r2SCAN shifted to the HSE06 gap gives K₂Cd₂Ge₂O₇ (P3̄1m) an onset of direct absorption at 1 per μm of 4.40 eV, a calculated onset above band gap of 0.73 eV, an onset of direct absorption at 10 per μm of 5.00 eV, a direct absorption at 589 nm of 0.00 per μm and an efficiency of an ideal solar cell 0.5 μm thick by direct absorption of 0.0 %.